Calculated properties

With r2SCAN molecular dynamics, we obtain for the recoil ejection of Cl from the surface of surface obtained by adding 18.2 Cl atoms per nm² to bare Cu(111) (4.337 eV primary knock-on atom Cl in the topmost position, 2 Cl–Cu bonds to the slab, directed along the normal toward vacuum, 0.66 nm² cell, 0 K, one simulation) a maximum attractive force on the departing Cl atom of 2.20 eV/Å, a vertical rise Δz of Cl at maximum force of 0.77 Å, an exit angle relative to the surface normal as the chlorine breaks free of 19 °, a lateral KE of the ejected Cl as it comes clear of 0.08 eV, a kinetic energy of the substrate when Cl clears the surface of 0.50 eV and a maximum atomic displacement in the slab as the Cl atom clears the surface of 0.52 Å.